According to RPA, on RPBE's structures, a (010) slab of nickel gallium phosphide Ni4GaP [Pmc2_1, No. 26] has a ΔE_H* (RPA) of -0.41 eV, an E_ads^RPA(CO) of -1.34 eV and a ΔE_H* − ΔE_CO* at the RPA level of 0.93 eV.
At the G0W0 from r2SCAN (with r2SCAN's spin-orbit coupling added) level, B4As3S4 [P312, No. 149] shows a calculated spin-orbit-corrected G0W0 minimum direct gap of 2.55 eV and a calculated difference between the direct and fundamental band gaps (G0W0+SOC) of 0.21 eV.